Calculated properties

| crystal | theory | remark | bond dissociation energy at 0 K [eV] |
|---|---|---|---|
| gas-phase dissociation thiophene → C4H3S (SMILES [c]1ccsc1) + H | B2GP-PLYP-D3(BJ)//ωB97X-D3(BJ) | not checked against measurements | 4.90 |